Simulation summary

Crystal & Space group & Case & Functional & Remark & Highest phonon wavenumber at q = 0 (without LO–TO splitting) [1/cm] \\
\hline
AlGa4NP4 & R3m & - & PET-OMAD-S (machine-learned potential) & without LO-TO splitting & 577 \\
CsRbH2Cl4 & I422 & - & MACE-MPA-0 (machine-learned potential) & without LO-TO splitting & 1049 \\
W₅Te₈ & #12 & - & MACE-MPA-0 (machine-learned potential) & without LO-TO splitting & 180 \\
SrCaCu2F8 & I422 & - & SevenNet-0 (machine-learned potential) & without LO-TO splitting & 446 \\
PdCoMnV & #47 & - & r²SCAN & doubtful; without LO-TO splitting & 268 \\
AgGaGeSe4 & I-4 & - & vdW-DF-C09 & without LO-TO splitting & 270 \\
TaNb2MoC4 & Cm & - & PBEsol & without LO-TO splitting & 689 \\
Sc3Pd2Cu & P-3m1 & - & MACE-MPA-0 (machine-learned potential) & without LO-TO splitting & 186 \\
Co₅Mo & #65 & - & PET-OMat-S (machine-learned potential) & without LO-TO splitting & 253 \\
RuIr2Si2 & P-3m1 & - & PBEsol & without LO-TO splitting & 385 \\
In₂Cd₂AuRu & #123 & - & MACE-MPA-0 (machine-learned potential) & without LO-TO splitting & 175 \\
weberite-type NbLa₃O₇ & #62 & (100) biaxial strain, ε = +1.2% & r²SCAN & without LO-TO splitting & 828 \\
Zn₂Cd₄S₃Se₃ & #12 & - & SevenNet-l3i5 (machine-learned potential) & without LO-TO splitting & 243 \\
Zn4S2SeTe & P3m1 & - & Stillinger-Weber (force field) & without LO-TO splitting & 446 \\
Bi₄As₃Se & #6 & - & r²SCAN & without LO-TO splitting & 175 \\
Mg3Cu4In & I4/mmm & - & HSE06 & without LO-TO splitting & 282 \\
ScTiZr6 & P-6m2 & - & PET-OMat-S (machine-learned potential) & without LO-TO splitting & 207 \\
TaScS₄ & #10 & - & LDA & without LO-TO splitting & 365 \\
C₃₂H₂₂Br₂O₂ & #2 & - & r2SCAN+D3(BJ) & without LO-TO splitting & 3205 \\
C6H2F4O2 & P21/c & +3% biaxial strain in the (010) plane, other dimensions held & PET-MAD-S 1.6+D3(BJ) (machine-learned potential) & without LO-TO splitting & 3494 \\
Na₂CsP & #160 & - & SevenNet-0 (machine-learned potential) & without LO-TO splitting & 226 \\
LuMg₂SbO₆ & #12 & - & MACE-MPA-0 (machine-learned potential) & without LO-TO splitting & 723 \\
HgAg₃ & #221 & - & vdW-DF3-opt2 & without LO-TO splitting & 147 \\
ZnTiLa₂As₂O₂ & #115 & - & HSE06 & without LO-TO splitting & 434 \\
AlBiCl₆ & #148 & - & SevenNet-0 (machine-learned potential) & without LO-TO splitting & 302 \\
Mg2YBiO6 & R3 & - & SevenNet-l3i5 (machine-learned potential) & without LO-TO splitting & 588 \\
C12H14MnN4O14 & P-1 & at 1.5 GPa & r2SCAN+rVV10 & without LO-TO splitting & 3676 \\
TaAu₃S₃Te & #160 & - & MACE-MPA-0 (machine-learned potential) & without LO-TO splitting & 314 \\
InSn₂Te₄ & #10 & - & PBEsol & without LO-TO splitting & 162 \\
monoclinic carbon tetrabromide & - & under 2 GPa & HSE06+D3(BJ) & without LO-TO splitting & 706 \\
Ti₂CdSrN₄ & #99 & - & MACE-MPA-0+D3(BJ) (machine-learned potential) & without LO-TO splitting & 733 \\
PbIrNb & #216 & - & PET-OMat-S (machine-learned potential) & without LO-TO splitting & 179 \\